Crystal; Symmetry; Theory; Remark; ΔHf [eV atom⁻¹]
GaSb3SeTe5; Pm; DFT-r2SCAN; doubtful: it includes the strain energy of another functional's geometry; -0.2